| Crystal | Functional | Remark | Minimum energy thermochemically required for the reaction at 0 K [eV] |
|---|---|---|---|
| the gas-phase dissociative electron attachment e⁻ + SnH2(OH2) → SnH(OH2) + H⁻ | CCSD(T)//ωB97X-D3(BJ) | not checked against measurements | 2.02 |
| gas-phase electron–SiHBr2I collision process yielding the SiHBrI⁺ fragment ion, a neutral Br atom and 2 free electrons | B2GP-PLYP-D3(BJ)//ωB97X-D3(BJ) | not checked against measurements | 11.21 |